First-principles data

ZB GaAs, defect pair of an O-for-As substitution and a Te-for-As substitution, charge +1, spin 1/2, about C1 symmetry, nucleus: As with 4 Ga at 2.44 to 2.46 Å, 2.46 Å from the atom with the most spin by DD-PBE0 on HSE06 geometries (remark: this charge is never the stable one; the isotropic part lacks core polarization) → isotropic ⁷⁵As hyperfine coupling a 70.1 MHz, axial ⁷⁵As hyperfine coupling b (A∥ = a + 2b) 13.6 MHz
4H-SiC in P63mc, As on Si's site next to Sc on Si's site, 4H polytype, charge +1, spin 1/2, on the hexagonal site of Si and the quasi-cubic site of Si, about Cs symmetry, nucleus: As with 4 C at 1.88 to 1.94 Å, part of the defect, 5.11 Å from the atom with the most spin by PBEsol on HSE06 geometries (remark: the isotropic part lacks core polarization; in a test radical the isotropic part was over 25% off the all-electron value) → isotropic ⁷⁵As hyperfine coupling a -0.65 MHz, axial ⁷⁵As hyperfine coupling b (A∥ = a + 2b) 0.22 MHz
cubic diamond (C), defect pair of an As substitutional and a Mg substitutional, charge 0, spin 1/2, about C3v symmetry, nucleus: As with 3 C at 1.83 to 1.84 Å and 1 Mg at 2.19 Å, part of the defect and with the most spin by PBEsol on HSE06 geometries (remark: the isotropic part lacks core polarization; in a test radical the isotropic part was over 25% off the all-electron value) → isotropic ⁷⁵As hyperfine coupling a 2254 MHz, axial ⁷⁵As hyperfine coupling b (A∥ = a + 2b) 90.2 MHz